Calculated properties

| Formula | Space group | Case | Functional | IP (DD-RSH-CAM) [eV] | Depth of the DD-RSH-CAM conduction band minimum below the vacuum level [eV] |
|---|---|---|---|---|---|
| Cu₃TaTe₄ (copper tantalum telluride) | P4̄3m | (110) face | DD-RSH-CAM, with the vacuum from r2SCAN+rVV10 | 4.99 | 3.09 |